Simulation summary

GGA-PBEsol gives cadmium substituting for copper (CdCu) in infinite-layer CuCaO2 (x_Cd = 25%) a mean density of states in a window of roughly ±0.4 eV centred on EF of 0.140 states/eV per atom.
MS-PBEl predicts that germanium substituting for aluminum (GeAl) (next to 6 Al and 6 Nb) in Al5Nb3 (P4/mmm, no. 123) (sublattice concentration 1/20) has a mean density of states in a window of roughly ±0.4 eV centred on EF of 0.444 states/eV per atom.
HSE predicts that Cu2NiCo5 (Pmm2, no. 25) (remark: doubtful: the cells may be in different spin or electronic states, so their differences needn't come from the stated change) has a mean density of states in a window of roughly ±0.4 eV centred on EF of 0.317 states/eV per atom, a spin polarization near EF of -30.14 % and a maximum atom-resolved spin moment of 2.066 μB.
optB88-vdW gives AlCu9NiRu (P3m1, no. 156) a mean density of states in a window of roughly ±0.4 eV centred on EF of 0.590 states/eV per atom.
rev-vdW-DF2 gives SnHfS2SeTe (P1, no. 1) a mean density of states in a window of roughly ±0.4 eV centred on EF of 0.272 states/eV per atom and an excess enthalpy over a mechanical mixture of Pm Hf2S2SeTe and Pm Sn2S2SeTe of 20.30 meV atom⁻¹.
r2SCAN+D3(BJ) predicts that chlorine substituting for sulfur (ClS) (site 1 of 3) in SnHfS3Te (P3m1, no. 156) (sublattice concentration 1/12) has a mean density of states in a window of roughly ±0.4 eV centred on EF of 0.384 states/eV per atom.
GGA-PBEsol predicts that Hf14SrSi9 (C2/m, no. 12) (middle pair) has a mean density of states in a window of roughly ±0.4 eV centred on EF of 0.541 states/eV per atom.
vdW-DF-cx gives Al15Rh16Sb (Fm-3m, no. 225) a mean density of states in a window of roughly ±0.4 eV centred on EF of 0.477 states/eV per atom.